Relaxed structures from a DFT study of cyclo[CCCH2CHCHCHCHCH] adsorbed on Al/Cu-terminated θ-CuAl2(101)

They can include metastable forms and reference structures, such as a clean host or a free molecule. Learned potentials proposed many of the starting structures, and made any amorphous part.

A slab (Al48C8Cu24H7), relaxed in rev-vdW-DF2 with the first 30 atoms held:
87
Lattice="12.0884 0 0 -3.0221 11.6434 0 0 0 22.5" pbc="T T F"
Al 3.979 2.763 6
Al 10.023 2.763 6
Al 0.957 6.644 6
Al 7.001 6.644 6
Al -2.065 10.525 6
Al 3.979 10.525 6
Cu 0 1.254 6.348
Cu 6.044 1.254 6.348
Cu 3.022 5.135 6.348
Cu 9.066 5.135 6.348
Cu 0 9.016 6.348
Cu 6.044 9.016 6.348
Al 0.957 3.626 6.696
Al 7.001 3.626 6.696
Al 3.979 7.507 6.696
Al 10.023 7.507 6.696
Al 0.957 11.388 6.696
Al 7.001 11.388 6.696
Al 2.065 1.235 7.896
Al 8.11 1.235 7.896
Al -0.957 5.116 7.896
Al 5.088 5.116 7.896
Al 2.065 8.997 7.896
Al 8.11 8.997 7.896
Cu 3.022 3.607 8.244
Cu 9.066 3.607 8.244
Cu 0 7.488 8.244
Cu 6.044 7.488 8.244
Cu 3.022 11.369 8.244
Cu 9.066 11.369 8.244
Al 5.068 2.085 8.596
Al 11.103 2.073 8.614
Al 2.041 5.957 8.574
Al 8.08 5.955 8.585
Al -0.958 9.848 8.602
Al 5.042 9.836 8.59
Al 0.955 3.59 9.719
Al 7.019 3.573 9.747
Al 4.003 7.412 9.703
Al 10.022 7.44 9.754
Al 6.995 11.312 9.757
Al 0.971 11.37 9.756
Cu -0.031 5.914 10.132
Cu 6.02 5.901 10.142
Cu 9.031 9.787 10.13
Cu 9.022 2.026 10.152
Cu 3.003 2.06 10.154
Cu 2.996 9.804 10.171
Al 0.899 0.521 10.467
Al 4 4.309 10.547
Al 10.007 4.378 10.489
Al 0.972 8.19 10.496
Al 6.991 8.238 10.499
Al 6.881 0.534 10.583
Al -1.061 9.682 11.638
Al 5.042 9.749 11.613
Al 11.066 2.028 11.697
Al 2.002 5.807 11.652
Al 8.054 5.871 11.651
Cu 2.891 0.33 11.927
Al 4.962 2.029 11.899
Cu 3.075 8.081 11.93
Cu 9.072 0.415 12.025
Cu -0.044 4.323 12.015
Cu 6.091 4.307 12.037
Cu 9.041 8.171 12.032
Al 1.614 10.191 12.239
Al 7.716 2.525 12.33
Al 1.744 2.726 12.286
Al 4.696 6.345 12.348
Al -1.386 6.403 12.341
Al 7.689 10.264 12.346
C 3.975 1.289 13.522
C 2.638 1.608 13.714
C 1.661 10.587 14.259
C 4.762 0.458 14.522
H 5.825 0.752 14.487
H 2.557 10.064 14.637
H 0.579 8.784 14.721
C 0.454 9.876 14.71
C 1.804 1.19 14.836
C -0.771 10.3 15.143
H 1.119 1.959 15.213
C -1.363 11.601 15.4
H 4.398 0.665 15.546
H -1.426 9.482 15.464
H -2.154 11.548 16.157

A slab (Al48C8Cu24H7), relaxed in rev-vdW-DF2 with the first 30 atoms held:
87
Lattice="12.0884 0 0 -3.0221 11.6434 0 0 0 22.5" pbc="T T F"
Al 3.979 2.763 6
Al 10.023 2.763 6
Al 0.957 6.644 6
Al 7.001 6.644 6
Al -2.065 10.525 6
Al 3.979 10.525 6
Cu 0 1.254 6.348
Cu 6.044 1.254 6.348
Cu 3.022 5.135 6.348
Cu 9.066 5.135 6.348
Cu 0 9.016 6.348
Cu 6.044 9.016 6.348
Al 0.957 3.626 6.696
Al 7.001 3.626 6.696
Al 3.979 7.507 6.696
Al 10.023 7.507 6.696
Al 0.957 11.388 6.696
Al 7.001 11.388 6.696
Al 2.065 1.235 7.896
Al 8.11 1.235 7.896
Al -0.957 5.116 7.896
Al 5.088 5.116 7.896
Al 2.065 8.997 7.896
Al 8.11 8.997 7.896
Cu 3.022 3.607 8.244
Cu 9.066 3.607 8.244
Cu 0 7.488 8.244
Cu 6.044 7.488 8.244
Cu 3.022 11.369 8.244
Cu 9.066 11.369 8.244
Al 5.028 2.075 8.601
Al 11.132 2.089 8.593
Al 2.041 5.967 8.593
Al 8.095 5.959 8.613
Al -0.978 9.838 8.574
Al 5.062 9.843 8.578
Al 3.996 7.458 9.735
Al 10.042 7.466 9.74
Al 0.976 11.309 9.716
Al 7.004 11.314 9.748
Al 0.98 3.595 9.78
Al 6.994 3.552 9.75
Cu 9.021 2.028 10.127
Cu 6.012 5.909 10.146
Cu 3.005 9.797 10.134
Cu 9.042 9.782 10.135
Cu 2.975 2.058 10.211
Cu -0.02 5.941 10.16
Al 0.978 0.414 10.477
Al 6.984 0.485 10.5
Al 10.004 4.38 10.462
Al 0.977 8.22 10.523
Al 7.005 8.246 10.492
Al 3.873 4.423 10.577
Al 11.025 1.919 11.571
Al 5.027 1.991 11.639
Al -1.007 9.694 11.648
Al 5.051 9.756 11.632
Al 8.042 5.882 11.69
Al 1.968 5.971 11.809
Cu -0.051 4.201 11.948
Cu 3.075 0.329 11.954
Cu 9.048 0.405 12.021
Cu 6.049 4.296 12.021
Cu 3.091 8.218 12.021
Cu 9.053 8.183 12.026
Al 1.509 2.292 12.344
Al 7.675 2.488 12.343
Al -1.361 6.444 12.32
Al 4.708 6.424 12.316
Al 1.676 10.234 12.348
Al 7.692 10.275 12.333
C 1.057 5.342 13.52
C -0.31 5.42 13.717
C 1.305 2.405 14.441
C 2.01 4.831 14.505
H 11.531 1.353 14.698
C -0.157 2.376 14.697
H 1.739 1.453 14.778
C 11.004 3.34 14.92
C 2.149 3.541 14.884
H 2.738 5.562 14.88
C -0.924 4.843 14.991
H 9.98 2.977 15.057
H 10.176 5.288 15.178
H 2.998 3.287 15.528
H -0.28 5.114 15.846
